Simulation summary

methylated amorphous SiO2 as a model for SiOCH, with 2.8 Si–CH3 nm⁻² and 1.4 OH nm⁻², reaction O-H* + Ru(tmm)(CO)3 → O-Ru(CO)3(tmm·H)* (Ru(tmm)(CO)3 = tricarbonyl(trimethylenemethane)ruthenium) at a full inhibitor layer of acetic acid (bound by AcOH + OH* → C2H3O2* + H2O; 0.7 per nm²), slab cell with a surface area of 1.45 nm²; r²SCAN+rVV10 (remark: one patch of a glass that a learned potential made; the slab may have a lower form); reacting H–C bond distance at the saddle point: 1.53 Å; reacting Ru–O bond distance at the saddle point: 2.37 Å; reacting O–H bond distance at the saddle point: 1.15 Å; reacting Ru–C bond distance at the saddle point: 3.25 Å
reduced-density amorphous InGaZnO4 (ρ = 4.75 g cm⁻³), O atom (bonded to 1 In, 1 Ga and 1 Zn; 3.66 Å from the defect) at interstitial H (charge -1; as a hydroxyl; nearest metals Ga at 2.3 Å, Zn at 2.4 Å, In at 2.6 Å, Zn at 2.9 Å and In at 3.0 Å); HSE06 on r²SCAN geometries (remark: such values missed their lab check; a learned potential made the glass; metals trap two of the electrons, and in HSE06 such forms are almost never as stable as charge +1); ¹⁷O quadrupolar coupling constant C_Q: 3.24 MHz
N2H4* + O* → NH2NH* + OH* on Mo(110) (6.2 O/nm² precoverage), lateral cell area: 1.12 nm²; harmonic transition-state theory on r²SCAN+rVV10//rev-vdW-DF2 (remark: the same calculation in rev-vdW-DF2 missed its lab check on clean surfaces' barriers); log10 of the forward reaction rate per site in s⁻¹ at unit coverages and 200 °C: 5.3; log10 of the forward reaction rate per site in s⁻¹ at unit coverages and 300 °C: 6.6; log10 of the forward reaction rate per site in s⁻¹ at unit coverages and 400 °C: 7.5; log10 of the reverse rate constant in s⁻¹ at 300 °C, per site at unit coverages: 1.3
otherwise hydrogen-saturated 2×1 silicon (001) surface, band of the Si-H stretch of SiH bonded to two Si (one mode per cell) at the reacting site after the step Cl* + H* → HCl(g) (with both atoms from the first of two neighbouring top atoms that aren't dimerised (SiH-Cl and SiH-H); each site atom also has an outer H), A_cell = 2.4 nm²; PBEsol (remark: the product may have lower forms); harmonic vibrational frequency: 2091 cm-1
BH3 adsorbed on Ir(111) precovered with 13.6 F per nm², 1.03 nm² cell; rev-vdW-DF2 (remark: this method missed its lab check on clean surfaces); energy of adsorption (negative = exothermic): -0.18 eV
the reaction Ru(C2H5)Cp(CO)2* → Ru(cyclo[CCHCHCHCH])(C2H5)(CO)2* + H* on Ru(0001) precovered with 3.8 NH per nm², 1.59 nm² cell; rev-vdW-DF2 (remark: this method missed its lab check on clean surfaces' barriers; the barrier may be too high, as the path starts above the reactants' lowest state); intrinsic activation energy of the surface step, from the adsorbed reactant: 0.47 eV; E_a,app (from the gas-phase reactant): -1.86 eV; E_TS(covered) − E_TS(clean), both relative to the gas phase: 0.76 eV
amorphous HfO2 surface bearing 6.7 OH groups per nm², reaction Ta(NMe2)5 → Ta(NMe2)4* + NMe2* (with one of the surface's OH pulled off it and onto the Ta, so that the unit has no bond to the surface; Ta(NMe2)5 = pentakis(dimethylamido)tantalum), slab cell with a surface area of 1.19 nm²; r²SCAN+rVV10 (remark: this method missed its lab check on barriers; one patch of a glass that a learned potential made); transition-state energy referenced to the reactants at infinite separation: -0.32 eV
β-Si3N4(0001) surface bearing 6.0 OH and 6.0 NH per nm², with adsorbed ZrCl4, non-dissociative adsorption, θ = 0.67 nm⁻²; r²SCAN+rVV10 (remark: the surface is metastable, as it has a lower form; a bond of the surface opens); shortest Zr_ads–O_surf bond distance: 1.98 Å; shortest H···Cl hydrogen-bond distance (surface O-H donor): 2.13 Å; largest Zr-Cl bond length change, adsorbed minus free molecule: 0.205 Å
gaseous FeCl(CO)2, name: dicarbonylchloroiron; ωB97M-V//ωB97X-D3(BJ) (remark: not checked against measurements; a ground state's spin is unsure); vertical ionization potential: 8.21 eV; adiabatic IE: 7.70 eV
Cl-covered Si(001)-2×1, strained by +1.5% in its plane, reaction Ge (second layer) + Si (top layer) → Ge (top layer) + Si (second layer) (direct exchange between the top two layers; the two bonded atoms swap places directly, with no adatom or vacancy to help), 2.44 nm² cell; transition-state theory on rev-vdW-DF2//r²SCAN+rVV10 (remark: not checked against measurements); log10 of the rate constant in s⁻¹ at 400 °C: -8.5; log10 of the rate constant in s⁻¹ at 600 °C: -3.4; log10 of the rate constant in s⁻¹ at 800 °C: -0.2; log10 of the rate constant in s⁻¹ at 1000 °C: 2.0
a shorted capacitor of polar (Pca21) Hf0.5Zr0.5O2 (001) between Mo(110) electrodes, 8 cation planes thick, ordered alloy, bcc Mo strained to fit the film, abrupt single-domain model, polarization counted from cubic fluorite, with Y in place of all the outermost cations and 1/2 O removed for each outermost cation at its top interface, polarized away from the top interface; LDA on r²SCAN+rVV10 geometries (remark: not checked against measurements); ΔΦ_Bn (top interface, vs. stoichiometric interface): 1.30 eV
dissociative ionization of gaseous NbF5(C2H4) by electron impact to give NbF5 + C2H4⁺ + 2 e⁻; B2GP-PLYP-D3(BJ)//ωB97X-D3(BJ) (remark: not checked against measurements); reaction threshold energy from thermochemistry at 0 K: 10.66 eV
4H-SiC (P63mc), As on Si's site next to B on C's site, 4H polytype, charge 0, on the C site with 4 Si at 1.89 Å and the Si site with 4 C at 1.89 to 1.90 Å, atom: As with 1 B at 1.93 Å and 3 C at 1.94 to 1.95 Å, part of the defect; r2SCAN; As Bader charge q (ground state): 0.75 e